Compound  Space group  System  Method  Remark  Result
Cd₃Se₂Te  P3m1  biaxial ε∥ = -1.5%, (0001) plane  rSCAN  -  volume 30 Å³/atom
NaRa₂O₆I  Fm3̄m  -  DFT (PBEsol)  doubtful  hole mass (harmonic mean over directions) 2.300 m_e
Hf₂ZrTi₆CN₂  Cm  -  AM05  -  energy of formation -0.9 eV/atom
In₂GaAlSb₄  I4̄  -  SCAN  -  calculated band gap 0.2 eV
As5P3  P1  -  r²SCAN+D3(BJ)  -  density 4.425 g/cm³; mean distance to the nearest neighbour 2.363 Å; lattice constant a 5.739 Å; lattice constant b 5.763 Å; lattice constant c 5.763 Å; mean distance from P to its 3 nearest neighbours 2.357 Å
lithium zinc arsenide  Cmc2₁  -  MACE-MPA-0+D3(BJ) (machine-learned potential)  -  volume 16 Å³/atom
WVC₂  Pmm2  -  DFT (PBEsol)  -  volume 10 Å³/atom
NaIn2GaF6  Fm-3m  -  HSE06+BSE  -  refractive index at 589 nm with excitons 2.155
Sr₂Ag₂AsPO₈  Amm2  uniaxially strained by +2% along [010]  DD-RSH-CAM  doubtful: the differences between the cells may be largely numerical noise or rounding  calculated band gap 5.5 eV
CaCo₂SiSb  I4mm  -  DFT (PBEsol)  -  density of states within about 0.2 eV of the Fermi level 0.624 states/eV per atom
IrNiSn₄  P4/mmm  at the lattice parameters of CoNiSn₄  r2SCAN meta-GGA  -  resistivity from phonons at 300 K (in the basal plane) 8.925 μΩ cm; resistivity from phonons at 300 K (along c) 11.06 μΩ cm; electron-phonon coupling constant λ 0.214; electrons' mean free path at 300 K 19.62 nm
Sr2AgZn  Amm2  -  r2SCAN meta-GGA  without LO-TO splitting  top optical phonon 136 cm-1
MgAg₃  I4/mmm  -  DFT (PBEsol)  -  density of states within about 0.2 eV of the Fermi level 0.282 states/eV per atom; mean Fermi velocity 12.79 10⁵ m/s; Drude plasma energy (mean over directions) 8.566 eV; Drude plasma energy (in the basal plane) 8.449 eV; Drude plasma energy (along c) 8.795 eV; resistivity times mean free path, ρλ (mean over directions) 8.796 10⁻¹⁶ Ω m²
Mg₄Pt₂SnGe  P6̄m2  -  OFR2  -  volume 18 Å³/atom
Ag₃Si₂  R3̄m  -  SevenNet-l3i5 (machine-learned potential)  without LO-TO splitting  top optical phonon 228 cm-1
NiAuIn₂  P3̄m1  -  DFT (PBEsol)  without LO-TO splitting  top optical phonon 226 cm-1